| Crystal | Space group | Case | Functional | Remark | ¹⁷O isotropic hyperfine coupling constant [MHz] | Anisotropic ¹⁷O hyperfine coupling constant b (A∥ = a + 2b) [MHz] |
|---|---|---|---|---|---|---|
| monoclinic HfO2 | P21/c | vacancy of O, charge -1, spin 1/2, on the O site with 4 Hf at a mean 2.20 Å, about C1 symmetry, nucleus: O with 4 Hf at 2.12 to 2.24 Å, 3.91 Å from the atom with the most spin | r2SCAN on HSE06 geometries | in a test radical the isotropic part was over 25% off the all-electron value | -7.76 | -3.99 |
| low quartz (SiO2) | - | fluorine–aluminum complex (FO–AlSi), charge +1, spin 1/2, about C1 symmetry, nucleus: O with 2 Si at 1.60 to 1.62 Å, 5.03 Å from the atom with the most spin | r2SCAN on HSE06 geometries | HSE06, which gave the structure, may spread the hole too far; in a test radical the isotropic part was over 25% off the all-electron value | -5.43 | -4.23 |